Calculated properties

## bare W(110) vs. amorphous Si3N4 (4.3 nm⁻² NH2, 4.3 nm⁻² NH), initial uptake of tetrakis(ethylmethylamido)hafnium after the inhibitor (dimethylamino)trimethylsilane (100 Pa; a layer with a one-molecule gap in each cell wherever it stays), p_precursor = 10 Pa
transition-state theory on r2SCAN+rVV10 (no better than guessing on published processes) results
remark: this method missed its lab check on sticking probabilities; first steps on ideal surfaces, not a film's selectivity; one patch of a glass that a learned potential made; the slab has a lower form; this approach missed its lab check on selectivity
log10(R_W(110)/R_Si3N4) for uptake at 150 °C: 0.3
log10(R_W(110)/R_Si3N4) for uptake at 250 °C: 1.7
log10(R_W(110)/R_Si3N4) for uptake at 350 °C: 2.8